Calculated properties

We ran r²SCAN on C4 Sc1 Ta1 Ti2 (space group No. 139) and found that its magnitude of C_Q(Ti) is 1.20 MHz, its highest Ti NQR frequency is 0.258 MHz, its V_zz at the Ta nucleus is -3.21 ×10²¹ V/m², its (V_xx − V_yy)/V_zz at the Ta site is 0.00, its magnitude of C_Q(Ta) is 246 MHz and its highest Ta NQR frequency is 52.7 MHz. When Ba1 F4 Mo1 O1 (space group No. 57) is calculated with r2SCAN+U, the stiffness matrix element C11 is 43.5 GPa, the stiffness matrix element C12 is 41.2 GPa, the stiffness matrix element C13 is 34.6 GPa, the stiffness matrix element C22 is 127 GPa, the stiffness matrix element C23 is 39.2 GPa and the stiffness matrix element C33 is 112 GPa. We ran r²SCAN on N8 Ta1 Ti7 (space group No. 225) and found that its bulk modulus is 303 GPa. We ran r2SCAN+rVV10 on Ba7 Sb1 Se5 (space group No. 63) and found that its number of interstitial electrons per formula unit is 0.17. We ran r2SCAN+rVV10 on Cu1 Ga1 Se4 Sn1 (space group No. 82) and found that its formation energy is -0.5 eV/atom. When K2BaMgBr6 (space group P21/c) is calculated with r2SCAN+rVV10, the mean Bader atomic volume of potassium is 22.2 Å3, the mean Bader atomic volume of barium is 27.9 Å3, the mean Bader atomic volume of magnesium is 6.0 Å3 and the mean Bader atomic volume of bromine is 42.7 Å3. When NbMo3B4 (space group Amm2) is calculated with r²SCAN, the ε_2 at 0.5 eV excluding the intraband (Drude) term is 97, the ε_2 at 0.75 eV excluding the intraband (Drude) term is 61, the ε_2 at 1 eV excluding the intraband (Drude) term is 42, the ε_2 at 1.25 eV excluding the intraband (Drude) term is 32, the ε_2 at 1.5 eV excluding the intraband (Drude) term is 26 and the ε_2 at 2 eV excluding the intraband (Drude) term is 19. When Cs1 I6 Ti1 Tl2 (space group No. 1) is calculated with r2SCAN+U+rVV10, the Ti spin moment magnitude (with SOC) is 0.97 μB and the net spin magnetic moment including spin–orbit interaction is 1.00 μB per formula unit. When K2MnHf3S8 (space group R3m) is calculated with r2SCAN+rVV10, the total magnetic moment per atom is 0.0 μB/atom. When AmAt3 (space group R-3) is calculated with HSE06, the calculated band gap is 0.0 eV. We ran r²SCAN on Al2 Ga2 La1 Mg1 (space group No. 164) and found that its Fermi-level DOS projected onto La 5d orbitals (per eV per La atom) is 0.50, its Fermi-level DOS projected onto La 4f orbitals (per eV per La atom) is 0.053, its Fermi-level DOS projected onto Ga 4s orbitals (per eV per Ga atom) is 0.061, its Fermi-level DOS projected onto Ga 4p orbitals (per eV per Ga atom) is 0.22 and its Fermi-level DOS projected onto Al 3p orbitals (per eV per Al atom) is 0.20. When Cu3 La1 (space group No. 59) is calculated with r²SCAN, the Cu–Cu nearest-neighbor distance is 2.48 Å and the shortest La–Cu distance is 2.99 Å.